Task: estimate the r²SCAN+rVV10 result for the etch step *CoCl + *Cl → CoCl2(g) (the Co is an adatom, and takes Cl from the terrace) on Co(0001) at a terrace loading of 1.2 Cl/nm² (0.84 nm^2 surface supercell).
Answer: Co-Cl distance at the transition state (a bond that the reaction forms) 2.76 Å, Co-Cl distance at the transition state (a bond that the reaction breaks, shorter of two) 2.47 Å, Co-Cl distance at the transition state (a bond that the reaction breaks, longer of two) 2.47 Å and lower bound on the transition state's imaginary frequency 58 cm-1